First-principles data

At the PBEsol ΔSCF on r²SCAN geometries level, Pt on Ti's site in rutile TiO2 in P42/mnm (charge -2, atom: Pt with 6 O at 2.02 to 2.05 Å, part of the defect) (remark: such values missed their lab check, which had only other elements; the ground state's spin is unsure; less sure, as charge may have moved towards the hole) shows a Pt 4f core-level shift with respect to Pt_Ti in the 0 charge state of -1.91 eV.